DFT results

When Cu₃Zn₂ [R3̄m, no. 166] is calculated with GGA-PBE, the calculated energy gap is 0.00 eV.
When BaBeTe₂ [R3̄m, no. 166] is calculated with revPBE, the directionally averaged hole effective mass (harmonic mean) is 0.229 m_0.
When KO₆ScZr₂ [P4/mmm, no. 123] is calculated with GGA-PBE, the heat of formation is -2.87 eV atom⁻¹.
When a 2D slab of Al₃NP₂ is calculated with HSE06@PBE, the calculated smallest direct gap is 2.712 eV.